[HSE06] Ba2Hg(BO3)2 (space group C2/m): theoretical minimum direct energy gap = 2.95 eV, theoretical band gap with SOC = 2.91 eV, theoretical smallest direct gap including spin–orbit coupling (SOC) = 2.91 eV
[HSE06] TlPu(SO4)2 (space group C2/m): theoretical minimum direct energy gap = 3.75 eV
[r2SCAN+rVV10] NaAgCd2Cl6 (space group C2/c): theoretical minimum direct energy gap = 2.45 eV
[HSE06] PaU2S6 (space group Immm): theoretical minimum direct energy gap = 0.86 eV
[r2SCAN] Ca3CeNp2N6 (space group C2/m): theoretical minimum direct energy gap = 0.51 eV, theoretical band gap with SOC = 0.33 eV
[HSE06] CdMoO2(PO4) (space group P2_1/c): theoretical minimum direct energy gap = 3.18 eV
[HSE06] C16H8S3 (space group Pmn2_1): theoretical minimum direct energy gap = 3.20 eV, theoretical band gap with SOC = 2.85 eV
[HSE06] NaCaSiO3(OH) (space group P2_1): theoretical minimum direct energy gap = 6.29 eV, theoretical band gap with SOC = 6.29 eV
[HSE06] NiPdCl6 (space group P-31c): theoretical minimum direct energy gap = 2.48 eV
[HSE06] K2PbO3 (potassium plumbate) (space group Pnma): theoretical minimum direct energy gap = 2.74 eV, theoretical band gap with SOC = 2.74 eV, theoretical smallest direct gap including spin–orbit coupling (SOC) = 2.74 eV
[r2SCAN] Cd6Si6O17(OH)2 (space group P-1): theoretical minimum direct energy gap = 3.08 eV
[HSE06] C23H27BrO4 (space group P1): theoretical minimum direct energy gap = 3.75 eV, theoretical band gap with SOC = 3.75 eV